Computed values

Q: What does SCAN give for Hf5N5O2 [C2/m] (-1% uniaxial strain along [010])?
A: The D(E) averaged from about 0.4 eV below to about 0.4 eV above EF is 0.096 states/eV per atom.

Task: estimate the DFT-PBEsol result for Co4NiSi10 [R-3m] (+0.8% biaxial strain in the (10-10) plane).
Answer: D(E) averaged from about 0.4 eV below to about 0.4 eV above EF 0.275 states/eV per atom

Task: estimate the DFT-r2SCAN result for Bi2Sr2CaCu2O8 [I4/mmm] (at 3 GPa).
Answer: D(E) averaged from about 0.4 eV below to about 0.4 eV above EF 0.155 states/eV per atom

Q: What does DFT (LDA) give for Ta4AlTe4Se4 [F-43m] (remark: doubtful)?
A: The D(E) averaged from about 0.4 eV below to about 0.4 eV above EF is 0.417 states/eV per atom.